transition-state theory on optB88-vdW//r2SCAN+rVV10 gives MoO2Cl2 adsorbed on a full inhibitor layer of aniline (bound by aniline + OH* → C6H6N* + H2O; 3.4 per nm²) on amorphous SiO2 surface bearing 4.1 OH groups per nm² (surface cell area 1.45 nm²) (remark: not checked against measurements; one patch of a glass that a learned potential made; the slab has a lower form; with estimated vibrations) a molecular desorption activation energy from the local Arrhenius slope at 400 °C of 0.56 eV, a log10 of the molecular desorption rate constant in s⁻¹ at 250 °C of 11.0, a log10 of the molecular desorption rate constant in s⁻¹ at 400 °C of 12.2 and a log10 of the molecular desorption rate constant in s⁻¹ at 550 °C of 13.0.
transition-state theory on ωB97M-V//r2SCAN+rVV10 gives MoO2Cl2 adsorbed on a full inhibitor layer of butyltrihydroxysilane (bound by Si(nBu)(OH)3 + NH2* → SiC4H11O3* + NH3; 3.4 per nm²), less one molecule per cell, on amorphous Si3N4 with 4.3 NH2 and 4.3 NH per nm² (1.16 nm² cell) (remark: not checked against measurements; one patch of a glass that a learned potential made; the reference layer relaxed to a lower form; the slab has a lower form; with estimated vibrations) a molecular desorption activation energy from the local Arrhenius slope at 400 °C of 1.36 eV, a log10 of the molecular desorption rate constant in s⁻¹ at 250 °C of 5.0, a log10 of the molecular desorption rate constant in s⁻¹ at 400 °C of 8.0 and a log10 of the molecular desorption rate constant in s⁻¹ at 550 °C of 9.8.
transition-state theory on rev-vdW-DF2//r2SCAN+rVV10 gives MoOF4 adsorbed on a full inhibitor layer of (dimethylamino)trimethylsilane (bound by SiMe3(NMe2) → SiC5H14N* + ½ H2; 2.0 per nm²), less one molecule per cell, on bare W(110) surface (surface cell area 1.48 nm²) (remark: not checked against measurements; with estimated vibrations) a molecular desorption activation energy from the local Arrhenius slope at 400 °C of 4.04 eV, a log10 of the molecular desorption rate constant in s⁻¹ at 250 °C of -20.4, a log10 of the molecular desorption rate constant in s⁻¹ at 400 °C of -11.7 and a log10 of the molecular desorption rate constant in s⁻¹ at 550 °C of -6.2.